With PBEsol+DMFT, we obtain for Au1 Cr1 Zr2 in Fm-3m (in the unit cell of Zr2MoAu) a calculated bandgap energy of 0.00 eV.

With DFT-r2SCAN, we obtain for K1 La1 Pb1 Se1 Te2 in Cmcm a calculated bandgap energy of 1.05 eV.